formula & space group & functional & magnetic moment [μB per atom] \\
\hline
RbTcF₄ & No. 15 & r²SCAN+rVV10 & 0.67 \\
LuCo₃Be₂ & No. 191 & r²SCAN & 0.60 \\
RbHgBi & No. 194 & HSE06 & 0.00 \\
Ta₂V₃Co & No. 194 & r²SCAN & 0.00 \\